Simulation summary

optB88-vdW//rev-vdW-DF2 gives P2(ads) on CoSi2(111) with Si termination (remark: the same calculation in rev-vdW-DF2 missed its lab check; some starts fell apart, so it may be short-lived) a formation energy (against PH3(g) and H2(g)) of -1.39 eV. HSE06 ΔSCF on r2SCAN geometries gives a defect pair of Ge replacing Si and an interstitial H atom (Ge_Si–H_i) in α-quartz SiO2 (charge -1, atom: O with 1 H at 0.98 Å and 1 Si at 1.59 Å, 1.0 Å from the defect) (remark: such values missed their lab check) a core-level O 1s binding-energy shift (relative to the perfect crystal) of -1.72 eV. HSE06 gives Zn replacing Ga (ZnGa) in monoclinic Ga2O3 (charge +1, spin 1, on the Ga site with 4 O at a mean 1.84 Å, about Cs symmetry, nucleus: Ga with 4 O at 1.82 to 1.87 Å, 3.22 Å from the atom with the most spin, mean of 2 alike) (remark: the isotropic part lacks core polarization) an isotropic ⁶⁹Ga hyperfine coupling a of -13.7 MHz and an axial ⁶⁹Ga hyperfine coupling b (A∥ = a + 2b) of 0.28 MHz. HSE06 + one-dimensional multiphonon theory gives Si replacing N (SiN) in 2H-AlN (μ_tot(q = +2) = 3 μB, μ_tot(q = +1) = 2 μB) (remark: the spin is unsure; such values missed their lab check badly, and real capture can be far faster) a direct multiphonon capture cross-section at 300 K (hole capture at charge +1) of 2.4e-22 cm², a direct multiphonon capture cross-section at 150 K (hole capture at charge +1) of 1.6e-23 cm², a direct multiphonon capture cross-section at 450 K (hole capture at charge +1) of 1.3e-21 cm², a direct multiphonon capture coefficient at 300 K (hole capture at charge +1) of 2.2e-15 cm³/s and an activation energy of the capture cross-section near 300 K (hole capture at charge +1) of 0.10 eV. LDA predicts that monoclinic P21/c HfO2 with 3.12% cation-site Mg doping and 1.56% of O sites vacant for charge compensation (polar-phase (111) in-plane lattice, ε∥ = +3%, this phase in its lowest-energy epitaxial orientation, single quasirandom Hf31MgO63 supercell) (remark: not checked against measurements) has an energy relative to the polar Pca21 film of -53.3 meV per formula unit. transition-state theory on r2SCAN-D4//PBE0-D3(BJ) predicts that the gas-phase reaction AlMe2(NiPr2) → AlMe2(NHiPr) + propene (remark: not checked against measurements) has a log10 of the high-pressure rate constant in s⁻¹ (200 °C) of -16.4, a log10 of the high-pressure rate constant in s⁻¹ (300 °C) of -11.2 and a log10 of the high-pressure rate constant in s⁻¹ (400 °C) of -7.5. r2SCAN+rVV10 gives the reaction Al-O + H2O → Al-OH + H-O of one molecule with one Al-O bond in a-Al2O3 (reaction at the bond whose TS lies lowest of those examined) (remark: barely checked against measurements; a learned potential made the glass; probably about 0.2 eV too low, to judge by coupled cluster on molecules; the search is unsure in glasses with a metal) an activation barrier (from the molecule's lowest state beside the bond) of 0.11 eV. r2SCAN-D4//ωB97X-D3(BJ) gives gaseous Cu(acac) (name: (acetylacetonato)copper) (remark: not checked against measurements) an adiabatic electron affinity of 0.51 eV and an anion vertical detachment energy of 1.13 eV.